Simulation summary

Within PBEsol0, rhombohedral NiCrF6 [No. 148] (constrained to the NiMoF6 lattice) is found to have a magnetic moment of 0.0 μB/atom.

Within DFT-LDA, monoclinic FeTaSe3 [No. 11] (remark: not the ground state) is found to have a magnetic moment of 0.5 μB/atom.

tetragonal Ta2W2Co [No. 139] was studied in DFT (PBEsol) (remark: not the ground state), where its magnetic moment equals 0.1 μB/atom.

Within DFT-LDA, tetragonal SrCoZn6 [No. 123] is found to have a magnetic moment of 0.0 μB/atom.

Within PBEsol+SOC, NiIr2 [P-3m1] (on the lattice of RuIr2) is found to have a magnetic moment of 0.1 μB/atom.

Within HSE06 hybrid DFT, tetragonal TaRu2Cu [No. 119] (constrained to the TaRu2Pt lattice) is found to have a magnetic moment of 0.5 μB/atom.

Within vdW-DF, hexagonal ScMnPb [No. 194] is found to have a magnetic moment of 1.0 μB/atom.

tetragonal NbVF6 [No. 139] (+1% [110] uniaxial strain) was studied in HSE06 hybrid DFT, where its magnetic moment equals 0.0 μB/atom.